| Formula | Space group | System | Functional | Remark | Result |
|---|---|---|---|---|---|
| WN | Pm-3m | interstitial Zr | RPBE on r²SCAN geometries | not checked against measurements | solution energy (against bulk Zr) -0.98 eV |
| amorphous phase of Nb2O5 | - | one triplet O2 molecule, lowest-energy solute site in one amorphous cell, centred 2.36 Å from the nearest atom of the solute-free host, minimum solute–host separation r(O–O) = 2.69 Å | r²SCAN+rVV10 | not checked against measurements; a learned potential made the glass; the search can miss sites where the gas takes an electron or reacts | solution energy (from the free gas, negative if bound) -0.16 eV; zero-point correction to the solution energy 0.04 eV |
| interstitial Sb in amorphous SiBCN containing 8% H | - | charge state +3, E_F at midgap, averaged over the lowest-energy site of each cell | PBEsol on r²SCAN geometries | not checked against measurements; the glass is a bond-switching model; the guest binds to a flaw of the glass in some cells; the glass settled further in some cells | solution energy (against bulk Sb) 2.85 eV; solution energy (against a free Sb atom) -0.25 eV |
| titanium disilicide (TiSi2) | Cmcm, no. 63 | Mo interstitial defect (Mo(i)) | optB86b-vdW on r²SCAN geometries | not checked against measurements | solution energy (against bulk Mo) 3.63 eV |
| TiTaN2 | I41/amd, no. 141 | Sn on the Ti site (Sn(Ti)), chemically ordered alloy | r2SCAN | not checked against measurements | solution energy (against bulk Sn and bulk Ti) 6.56 eV |
| extra Sn atom in OSG (SiCOH) with a methyl group on every Si | - | charge state +1, E_F at midgap, averaged over the lowest-energy site of each cell | PBEsol on r²SCAN geometries | not checked against measurements; the glass is a bond-switching model | solution energy (against bulk Sn) 2.92 eV; solution energy (against a free Sn atom) -0.65 eV |
| an extra K atom in amorphous TeO2 | - | charge +1, Fermi level at mid-gap, mean over cells' lowest sites | HSE06 on r²SCAN geometries | not checked against measurements; a learned potential made the glass | solution energy (against a free K atom) -2.98 eV |
| interstitially incorporated Ag in amorphous Si3N4 | - | charge state -1, E_F at midgap, averaged over the lowest-energy site of each cell | r2SCAN | not checked against measurements; a learned potential made the glass; the guest binds to a flaw of the glass in some cells | solution energy (against bulk Ag) 1.95 eV; solution energy (against a free Ag atom) -0.92 eV |